DFT results

Calculations on a surface Co atom (bonded to 9 Co; level with the surface's top heavy atom; one of 16 alike) of adsorbate-free Co(0001) with RPBE ΔSCF on r2SCAN+rVV10 geometries (remark: about the mean of a spin-split line) yield a Co 2p3/2 core-level shift with respect to the substrate line of -0.15 eV.